DFT results

With r2SCAN+U, we obtain for LiTl2CoF6 (#71) an E_hull of 47 meV atom⁻¹, a crystal density of 7.08 g/cm3 and a formation enthalpy with spin-orbit coupling of -2.266 eV atom⁻¹. With r2SCAN, we obtain for La3AsO3 (C2/m) a 46 component of the elastic stiffness tensor in Voigt notation of 2.3 GPa. With r2SCAN, we obtain for Gd3AlVS7 (#173) a per-atom electron population of the occupied Gd(5d) states of 1.8, a per-atom electron population of the occupied Gd(4f) states of 7.1, an occupied Gd 4f band center relative to the valence band maximum of -5.56 eV, a per-atom electron population of the occupied Al(3p) states of 1.6, a per-atom electron population of the occupied V(3d) states of 3.8 and an occupied V 3d band center relative to the valence band maximum of -1.43 eV. With r2SCAN+SOC, we obtain for SnP2Se6 (#146) a valence-band spin splitting of 32 meV, a SOC-induced conduction-band spin splitting of 0.00 meV and a conduction band spin splitting parameter αc of 0.20 eV Å. With HSE06, we obtain for K2LiZnBr5 (#36) a calculated E_gap of 4.18 eV. With r2SCAN, we obtain for GeP4 (#14) a P–P nearest-neighbor distance of 2.19 Å and a minimum Ge–P interatomic distance of 2.66 Å. With r2SCAN, we obtain for Ca2CoSi2 (C2/m) a plasma energy of 1.94 eV, a root mean square (RMS) electron velocity on the Fermi surface of 2.51 ×10⁵ m/s, a product of electrical resistivity ρ and carrier mean free path λ of 35.3 ×10⁻¹⁶ Ω m², a ħω_p,min of 1.53 eV, a largest principal value of ωp of 2.43 eV and an electrical resistivity times electron mean free path (ρ·λ) for transport along the best axis of 23.4 ×10⁻¹⁶ Ω m². With r2SCAN+rVV10, we obtain for Nb3TeBr4Cl3 (#156) a hole effective mass mh* in the (001) plane of 9.7 m₀ and a c-axis hole effective mass of 8.1 m₀. With r2SCAN, we obtain for K2U3O8(SeO3)2 (#2) an EFG tensor eigenvalue Vzz for K of -0.36 ×10²¹ V/m², a η of the EFG at K of 0.49, a K quadrupolar coupling magnitude of 0.527 MHz, a highest ν_NQR(K) of 0.274 MHz, an EFG tensor eigenvalue Vzz for Se of -35.4 ×10²¹ V/m² and a η of the EFG at Se of 0.12. With HSE06, we obtain for Li2YSbS4 (#74) a calculated smallest direct gap of 2.57 eV, a bandgap calculated with spin–orbit coupling (SOC) of 2.10 eV and a calculated direct band gap with SOC of 2.56 eV. Calculations on K3SmTb2Te6 (#12) with r2SCAN+rVV10 shifted to the HSE06 gap (remark: 4f levels left out) yield a calculated absorption edge offset above Eg of 0.93 eV, an E_onset (direct absorption, α = 10/μm) of 2.90 eV, an absorption coefficient at 589 nm from direct transitions of 0.00 per μm and a photovoltaic efficiency limit of a 0.5 μm film from direct optical transitions of 4.4 %. Calculations on C11H10O4 (P-1) with r2SCAN+rVV10 shifted to the HSE06 gap yield a refractive index at 589 nm in a direction 24° from the a axis of 1.67, a refractive index at 589 nm in a direction 43° from the b axis of 1.88 and a refractive index (589 nm, 27° from c) of 1.90.